Simulation summary

Compound  System  Theory  Remark  Result
loss of one CH3N(CH3)CH2CHN(CH3)CH3 ligand from Ni(CH3N(CH3)CH2CHN(CH3)CH3)Cl2* to form NiCl2* and CH3N(CH3)CH2CHN(CH3)CH3* on silicon-terminated NiSi2(111)  -  RPBE//rev-vdW-DF2  the path may rise further; only an estimate, as no saddle converged  activation barrier relative to the adsorbed reactant 0.00 eV
reaction CO* → C* + O* on Si-terminated tetragonal MoSi2(112)  -  r2SCAN+rVV10//rev-vdW-DF2  the same calculation in rev-vdW-DF2 missed its lab check; the surface itself rearranges  activation barrier relative to the adsorbed reactant 0.64 eV; E_a,app (from the gas-phase reactant) -0.07 eV
reaction cyclo[CH2CH2CH2CHCHCH]* → chd* + H* on Si-terminated Mo5Si3(110)  chd: 1,3-cyclohexadiene  optB88-vdW//rev-vdW-DF2  the same calculation in rev-vdW-DF2 missed its lab check  activation barrier relative to the adsorbed reactant 0.69 eV
conversion of the ring species cyclo[CH2CH2CH2CH2CH2CH]* to cyclo[CH2CH2CH2CH2CHCH]* with release of H* onto Ir(111)  -  optB88-vdW//rev-vdW-DF2  the same calculation in rev-vdW-DF2 missed its lab check  activation barrier relative to the adsorbed reactant 0.68 eV
H loss from SiH2Cl2* to give SiHCl2* and H* on the Si-terminated (210) facet of HfSi (axis convention b < c < a)  -  RPBE//rev-vdW-DF2  it probably has a faster way to split  activation barrier relative to the adsorbed reactant 0.23 eV; E_a,app (from the gas-phase reactant) -0.42 eV
reaction Mo(CH2CHCH2)Cp(CO)2* → Mo(CH2CHCH)Cp(CO)2* + H* on Mo(110) precovered with 1.1 (Cp) per nm²  slab cell with a surface area of 1.75 nm²  optB88-vdW//rev-vdW-DF2  the same calculation in rev-vdW-DF2 missed its lab check on clean surfaces' barriers; it may split as it lands  activation barrier relative to the adsorbed reactant 0.64 eV
the reaction NO* → N* + O* on Al/Ni-terminated NiAl(110)  -  rev-vdW-DF2  this method missed its lab check  activation barrier relative to the adsorbed reactant 0.24 eV
reaction Ti(N(CH3)2)2(NH)Cl* → Ti(N(CH3)2)2Cl* + NH* on N/Ti-terminated TiN(100)  -  RPBE//rev-vdW-DF2  -  activation barrier relative to the adsorbed reactant 2.60 eV
the reaction cyclo[CH2CH2CHCHCH2CHCHCH]* → cyclo[CH2CHCHCHCH2CHCHCH]* + H* on Si-terminated PtSi(011) (axes b < a < c)  -  optB88-vdW//rev-vdW-DF2  the same calculation in rev-vdW-DF2 missed its lab check; the surface itself rearranges  activation barrier relative to the adsorbed reactant 0.89 eV
the reaction TiCpCl3* → TiCpCl2* + Cl* on Al-terminated γ-TiAl(110)  -  optB88-vdW//rev-vdW-DF2  the same calculation in rev-vdW-DF2 missed its lab check; only an estimate, as no saddle converged  activation barrier relative to the adsorbed reactant 0.17 eV; E_a,app (from the gas-phase reactant) -0.91 eV
reaction TiHCpCl2* → TiCpCl2* + H* on Al-terminated Al3Ti(110)  -  rev-vdW-DF2  this method missed its lab check  activation barrier relative to the adsorbed reactant 0.54 eV
surface reaction SiClI3* → SiI3* + Cl* on the Ni-terminated δ-Ni2Si(100) surface (axes b < a < c)  -  RPBE//rev-vdW-DF2  DFT didn't follow the whole path  activation barrier relative to the adsorbed reactant 0.11 eV; E_a,app (from the gas-phase reactant) -0.44 eV
reaction SiCH3* → CH3* + Si* on Si-terminated tetragonal WSi2(112)  -  optB88-vdW//rev-vdW-DF2  the same calculation in rev-vdW-DF2 missed its lab check  activation barrier relative to the adsorbed reactant 1.18 eV
elementary step CoHCl* → CoCl* + H* at the Al/Co-terminated (110) surface of CoAl  -  rev-vdW-DF2  this method missed its lab check; the program warned about an electronic state  activation barrier relative to the adsorbed reactant 0.05 eV
elementary step Mo(NH)(CO)3* → MoN(CO)3* + H* on β-Mo2N(001) (Mo/N termination)  -  RPBE//rev-vdW-DF2  -  activation barrier relative to the adsorbed reactant 1.57 eV
elementary step SiF3I* → SiF3* + I* on the Si-terminated (011) surface of IrSi (axes b < a < c)  -  optB88-vdW//rev-vdW-DF2  the same calculation in rev-vdW-DF2 missed its lab check  activation barrier relative to the adsorbed reactant 0.46 eV; E_a,app (from the gas-phase reactant) -0.05 eV
reaction Ru(CH2CHCH2)2(cod)* → Ru(CH2CHCH2)2* + cod* on Ru(0001)  cod: 1,5-cyclooctadiene  optB88-vdW//rev-vdW-DF2  the same calculation in rev-vdW-DF2 missed its lab check; it probably has a faster way to split; only an estimate, as no saddle converged  activation barrier relative to the adsorbed reactant 1.64 eV; E_a,app (from the gas-phase reactant) 0.18 eV
HCOOH* dissociation into HCO* and OH* on Ni(111)  -  rev-vdW-DF2  this method missed its lab check  activation barrier relative to the adsorbed reactant 0.72 eV; E_a,app (from the gas-phase reactant) 0.05 eV
reaction NH* → H* + N* on Si/Ti-terminated C54-TiSi2(131) (axes a < b < c)  -  optB88-vdW//rev-vdW-DF2  the same calculation in rev-vdW-DF2 missed its lab check  activation barrier relative to the adsorbed reactant 1.64 eV
reaction Ta(N(CH3)2)(NH)* → Ta(N(CH3)2)N* + H* on N-terminated ε-TaN(10-11)  -  RPBE//rev-vdW-DF2  -  activation barrier relative to the adsorbed reactant 0.42 eV
splitting of chemisorbed SiBr2I2 into adsorbed SiBrI2 and a bromine adatom on Si-terminated TaSi2(10-12)  -  r2SCAN+rVV10//rev-vdW-DF2  the same calculation in rev-vdW-DF2 missed its lab check; the path may rise further; only an estimate, as no saddle converged; further bonds break past the saddle  activation barrier relative to the adsorbed reactant 0.36 eV; E_a,app (from the gas-phase reactant) -0.29 eV
the reaction Cu(cod)* → Cu(cyclo[CH2CH2CHCHCH2CHCHCH])* + H* on Cu(111)  cod: 1,5-cyclooctadiene  r2SCAN+rVV10//rev-vdW-DF2  the same calculation in rev-vdW-DF2 missed its lab check; the barrier may be too low, as DFT didn't follow the whole path  activation barrier relative to the adsorbed reactant 1.34 eV
elementary step SiCl2CH3* → SiClCH3* + Cl* at the Ni/Si-terminated (111) surface of NiSi  -  optB88-vdW//rev-vdW-DF2  the same calculation in rev-vdW-DF2 missed its lab check  activation barrier relative to the adsorbed reactant 0.31 eV
splitting of chemisorbed AlFI2 into adsorbed AlI2 and a fluorine adatom on Al-terminated Al3Ta(110)  -  optB88-vdW//rev-vdW-DF2  the same calculation in rev-vdW-DF2 missed its lab check; the top lies below the separated reactants or products  activation barrier relative to the adsorbed reactant 0.66 eV; E_a,app (from the gas-phase reactant) -1.97 eV